First-principles data

Calculations on C2 Co3 Mg2 Pd3 (space group P4̄m2) (lattice parameters set to Mg₂Co₃Ni₃C₂ values) with SCAN (remark: doubtful: a missing or small moment may come from starting with too little spin, or none) yield a density of states within about 0.2 eV of the Fermi level of 0.425 states/eV per atom.

With DFT (PBE), we obtain for NiAs-type PtSb a density of states within about 0.2 eV of the Fermi level of 0.486 states/eV per atom and a mean Fermi velocity of 7.445 10⁵ m/s.

With WC, we obtain for TiMo (space group R-3m) a density of states within about 0.2 eV of the Fermi level of 1.290 states/eV per atom and a mean Fermi velocity of 4.015 10⁵ m/s.

Calculations on Cu2 Ni1 O6 W1 (space group R3) with DFT (PBEsol) yield a density of states within about 0.2 eV of the Fermi level of 0.445 states/eV per atom, a spin polarisation near the Fermi level of -69.42 % and a largest spin moment on one atom of 1.579 μB.

With DFT (PBE), we obtain for Pt1 Te4 Ti1 (space group P2/m) a density of states within about 0.2 eV of the Fermi level of 0.587 states/eV per atom and a largest spin moment on one atom of 0.000 μB.

With rev-vdW-DF2, we obtain for Nb1 S2 Te2 W1 (space group P6̄m2) (applied [112̄0]–[0001] shear of +0.75%) a density of states within about 0.2 eV of the Fermi level of 0.742 states/eV per atom, an energy relative to the unstrained cell of 0.077 meV/atom and a shear stress of 0.132 GPa.

Calculations on O6 Pd1 Sr2 W1 (space group Fm3̄m) with rSCAN yield a density of states within about 0.2 eV of the Fermi level of 0.299 states/eV per atom.

Calculations on δ′-dititanium nitride (space group I4₁/amd) ((001) biaxial strain, ε = +1.5%) with DFT (PBE) yield a density of states within about 0.2 eV of the Fermi level of 0.458 states/eV per atom.

With DFT (r2SCAN), we obtain for a two-dimensional crystal of Pt2 S6 W1 a density of states within about 0.2 eV of the Fermi level of 0.600 states/eV per atom.

With revPBE, we obtain for Ag3 Cu3 Sn2 (space group Pm) ((001) biaxial strain, ε = +3%) a density of states within about 0.2 eV of the Fermi level of 0.306 states/eV per atom and a mean in-plane stress, positive in tension of 3.667 GPa.

With DFT (PBE), we obtain for Fe3 Mn1 (space group Cmmm) a density of states within about 0.2 eV of the Fermi level of 0.942 states/eV per atom, a mean Fermi velocity of 3.268 10⁵ m/s, a spin polarisation near the Fermi level of 44.60 % and a largest spin moment on one atom of 2.289 μB.

With rSCAN, we obtain for dhcp aluminium a density of states within about 0.2 eV of the Fermi level of 0.371 states/eV per atom and a mean Fermi velocity of 13.57 10⁵ m/s.